Calculated properties

r2SCAN+U predicts that MgNiTi2O6 (R3) (at 600 kelvin) has a cubic-to-harmonic force ratio in percent at classical thermal displacements of 20, a % of heat-carrying phonon scattering from 4ph processes of 8 and a percentage of κ_lat carried by phonon coherences of 16.
r2SCAN predicts that CaMg2As2 (P-3m1) (at 600 kelvin) has a cubic-to-harmonic force ratio in percent at classical thermal displacements of 26, a % of heat-carrying phonon scattering from 4ph processes of 12 and a percentage of κ_lat carried by phonon coherences of 4.
r2SCAN+U+rVV10 gives CoMoTeO6 (P2_12_12) (at 300 kelvin) a cubic-to-harmonic force ratio in percent at classical thermal displacements of 15, a % of heat-carrying phonon scattering from 4ph processes of 10 and a percentage of κ_lat carried by phonon coherences of 16.
r2SCAN+U gives InCrO3 (R-3) (at 600 kelvin) a cubic-to-harmonic force ratio in percent at classical thermal displacements of 20, a % of heat-carrying phonon scattering from 4ph processes of 7 and a percentage of κ_lat carried by phonon coherences of 5.
r2SCAN gives alpha-BeSO4 (at 600 kelvin) a cubic-to-harmonic force ratio in percent at classical thermal displacements of 17, a % of heat-carrying phonon scattering from 4ph processes of 37 and a percentage of κ_lat carried by phonon coherences of 6.
r2SCAN+rVV10 gives MgCd2Se2S (Cmc21) (at 300 K) a cubic-to-harmonic force ratio in percent at classical thermal displacements of 23, a % of heat-carrying phonon scattering from 4ph processes of 21 and a percentage of κ_lat carried by phonon coherences of 2.
r2SCAN gives Zn2SeS (P-4m2) (at 300 K) a cubic-to-harmonic force ratio in percent at classical thermal displacements of 21, a % of heat-carrying phonon scattering from 4ph processes of 14 and a percentage of κ_lat carried by phonon coherences of 0.00.
r2SCAN predicts that Heusler Ru2ZrSn (at 300 kelvin) has a cubic-to-harmonic force ratio in percent at classical thermal displacements of 11, a % of heat-carrying phonon scattering from 4ph processes of 9 and a percentage of κ_lat carried by phonon coherences of 1.
r2SCAN+U predicts that LiFe(PO4)(OH) (P-1) (at 300 kelvin) has a cubic-to-harmonic force ratio in percent at classical thermal displacements of 16, a % of heat-carrying phonon scattering from 4ph processes of 9 and a percentage of κ_lat carried by phonon coherences of 8.
r2SCAN+U gives Cu2NiGeO4 (P2/m) (at 300 K) a cubic-to-harmonic force ratio in percent at classical thermal displacements of 15, a % of heat-carrying phonon scattering from 4ph processes of 13 and a percentage of κ_lat carried by phonon coherences of 1.
r2SCAN gives vaterite-type GdBO3 (C2/c) (at 600 kelvin) a cubic-to-harmonic force ratio in percent at classical thermal displacements of 17, a % of heat-carrying phonon scattering from 4ph processes of 7 and a percentage of κ_lat carried by phonon coherences of 15.
r2SCAN gives wurtzite-stannite Cu2HgGeS4 (at 300 kelvin) a cubic-to-harmonic force ratio in percent at classical thermal displacements of 23, a % of heat-carrying phonon scattering from 4ph processes of 22 and a percentage of κ_lat carried by phonon coherences of 8.
r2SCAN+rVV10 predicts that BaAl2Se2S2 (Cccm) (at 300 K) has a cubic-to-harmonic force ratio in percent at classical thermal displacements of 17, a % of heat-carrying phonon scattering from 4ph processes of 7 and a percentage of κ_lat carried by phonon coherences of 4.
r2SCAN+rVV10 predicts that CdS (P63mc) (at 300 K) has a cubic-to-harmonic force ratio in percent at classical thermal displacements of 24, a % of heat-carrying phonon scattering from 4ph processes of 37 and a percentage of κ_lat carried by phonon coherences of 3.
r2SCAN+U gives CaMnGeO4 (Pnma) (at 600 kelvin) a cubic-to-harmonic force ratio in percent at classical thermal displacements of 23, a % of heat-carrying phonon scattering from 4ph processes of 10 and a percentage of κ_lat carried by phonon coherences of 21.
r2SCAN gives ZnCrTiS4 (Imma) (at 300 K) a cubic-to-harmonic force ratio in percent at classical thermal displacements of 19, a % of heat-carrying phonon scattering from 4ph processes of 7 and a percentage of κ_lat carried by phonon coherences of 2.
r2SCAN gives Ag4GeP10 (R3m) (at 300 kelvin) a cubic-to-harmonic force ratio in percent at classical thermal displacements of 17, a % of heat-carrying phonon scattering from 4ph processes of 12 and a percentage of κ_lat carried by phonon coherences of 8.
r2SCAN predicts that AgPtIrO6 (P-31c) (at 600 kelvin) has a cubic-to-harmonic force ratio in percent at classical thermal displacements of 22, a % of heat-carrying phonon scattering from 4ph processes of 13 and a percentage of κ_lat carried by phonon coherences of 9.
r2SCAN predicts that AlSnSbO6 (P-31c) (at 600 K) has a cubic-to-harmonic force ratio in percent at classical thermal displacements of 17, a % of heat-carrying phonon scattering from 4ph processes of 4 and a percentage of κ_lat carried by phonon coherences of 6.
r2SCAN predicts that TlCr3S5 (C2/m) (at 300 kelvin) has a cubic-to-harmonic force ratio in percent at classical thermal displacements of 16, a % of heat-carrying phonon scattering from 4ph processes of 18 and a percentage of κ_lat carried by phonon coherences of 7.
r2SCAN+rVV10 gives MgMn2Te4 (Fd-3m) (at 300 K) a cubic-to-harmonic force ratio in percent at classical thermal displacements of 24, a % of heat-carrying phonon scattering from 4ph processes of 11 and a percentage of κ_lat carried by phonon coherences of 5.
r2SCAN+rVV10 gives ReO3F (P2/c) (at 300 K) a cubic-to-harmonic force ratio in percent at classical thermal displacements of 13, a % of heat-carrying phonon scattering from 4ph processes of 15 and a percentage of κ_lat carried by phonon coherences of 13.
r2SCAN predicts that YCoB2 (Pnma) (at 600 kelvin) has a cubic-to-harmonic force ratio in percent at classical thermal displacements of 19, a % of heat-carrying phonon scattering from 4ph processes of 6 and a percentage of κ_lat carried by phonon coherences of 2.
r2SCAN gives C40 WSi2 (at 300 kelvin) a cubic-to-harmonic force ratio in percent at classical thermal displacements of 11, a % of heat-carrying phonon scattering from 4ph processes of 2 and a percentage of κ_lat carried by phonon coherences of 2.
r2SCAN gives Sr2Cu3O5 (Cmmm) (at 300 kelvin) a cubic-to-harmonic force ratio in percent at classical thermal displacements of 19, a % of heat-carrying phonon scattering from 4ph processes of 6 and a percentage of κ_lat carried by phonon coherences of 6.
r2SCAN+rVV10 predicts that RbIn3S5 (P2/m) (at 300 K) has a cubic-to-harmonic force ratio in percent at classical thermal displacements of 20, a % of heat-carrying phonon scattering from 4ph processes of 21 and a percentage of κ_lat carried by phonon coherences of 31.
r2SCAN+rVV10 gives LaBiSe3 (P2_1/m) (at 600 kelvin) a cubic-to-harmonic force ratio in percent at classical thermal displacements of 28, a % of heat-carrying phonon scattering from 4ph processes of 11 and a percentage of κ_lat carried by phonon coherences of 30.
r2SCAN+U gives NiTiTeO6 (P-31c) (at 600 kelvin) a cubic-to-harmonic force ratio in percent at classical thermal displacements of 18, a % of heat-carrying phonon scattering from 4ph processes of 10 and a percentage of κ_lat carried by phonon coherences of 14.
r2SCAN predicts that double perovskite Ca2GaNbO6 (at 300 kelvin) has a cubic-to-harmonic force ratio in percent at classical thermal displacements of 14, a % of heat-carrying phonon scattering from 4ph processes of 7 and a percentage of κ_lat carried by phonon coherences of 12.
r2SCAN+U gives FeAsO4 (P-1) (at 600 kelvin) a cubic-to-harmonic force ratio in percent at classical thermal displacements of 23, a % of heat-carrying phonon scattering from 4ph processes of 18 and a percentage of κ_lat carried by phonon coherences of 11.
r2SCAN predicts that Sr6MnN5 (P6_3/mcm) (at 300 kelvin) has a cubic-to-harmonic force ratio in percent at classical thermal displacements of 18, a % of heat-carrying phonon scattering from 4ph processes of 8 and a percentage of κ_lat carried by phonon coherences of 13.
r2SCAN gives MnP4 (Cc) (at 600 kelvin) a cubic-to-harmonic force ratio in percent at classical thermal displacements of 17, a % of heat-carrying phonon scattering from 4ph processes of 5 and a percentage of κ_lat carried by phonon coherences of 2.